Computed values

crystal  space group  functional  imaginary dielectric function ε2 (interband only) at 3 eV  imaginary dielectric function ε2 (interband only) at 5 eV
CuNi9V2  P4/mmm  r²SCAN  17  5.9